DFT results

α-cristobalite SiO2(101) with 4.9 single silanols per nm², C atom (in C12H31AlN3; bonded to 2 H, N and C; C-N 1.51 Å, C-C 1.51 Å; one of 2 alike) of reacted Al(NEt2)3 (turned into C12H31AlN3 (with H from the slab, on O)), coverage 0.61 per nm² by r2SCAN ΔSCF on r2SCAN+rVV10 geometries (remark: not checked against measurements; other products may be lower) => core-level C 1s binding-energy shift (relative to C bonded to 2 H, N and C in gaseous Al(NEt2)3) 0.79 eV, initial-state part of the C 1s shift (relative to C bonded to 2 H, N and C in gaseous Al(NEt2)3) 1.39 eV, final-state (screening) part of the C 1s shift (relative to C bonded to 2 H, N and C in gaseous Al(NEt2)3) -0.60 eV